{"compound": "yttrium niobate", "space_group": "#13", "method": "DFT-LDA", "heat of formation [eV/atom]": -3.56}
{"compound": "InGa2AlO6", "space_group": "#148", "system": "P = 10 GPa", "method": "r²SCAN", "relative volume change [%]": -4.752}